Computed values

## clean Mo(110), band of the C-H stretch of CH bonded to two C and Ru (5 modes per cell) at the reacting site after the step RuCp2 → Ru(C5H5)* + C5H5*, simulation cell of 1.1 nm²
rev-vdW-DF2 results
remark: the product may have lower forms
average length of the stretching bonds: 1.089 angstrom